Formula, Symmetry, Case, Theory, Remark, Magnetization M [Bohr magnetons per atom], observed
Mn1 Pd5, Cmmm, -, DFT (PBEsol), -, 0.81, -
L21 TaNi2Al, -, with the lattice vectors of HfNi2Al, DFT-LDA, -, 0.00, -
Mn1 Ni5 P1, P4/mmm, -, PBEsol+SOC, -, 0.60, -
Fe1 Pt4 Rh1, Amm2, -, DFT-LDA, -, 0.74, -
Co2 Ge2 La1, I4/mmm, with the lattice vectors of LaAu2Ge2, HSE06 hybrid DFT, -, 0.65, -
Heusler MnFe2Ga, -, -, HSEsol, not the ground state, 2.51, -
defect chalcopyrite manganese thiogallate, -, -, DFT-LDA, -, 0.71, -
CrCo2Al, Fm-3m, -, PBEsol+SOC, -, 0.75, saturation moment per atom = 0.388 μB
MnNiCu2, I-4m2, -, DFT-LDA, -, 1.00, -
BaCrSO, P21/m, -, DFT (PBEsol), -, 0.00, -
Ge1 Mo1 O2, C2/m, with the lattice vectors of MoSnO2, r2SCAN+rVV10, -, 0.00, -
F6 Fr1 Os1, R-3m, "+2% (10-10) biaxial strain, out-of-plane dimension fixed", r2SCAN+D3(BJ)-ATM, -, 0.38, -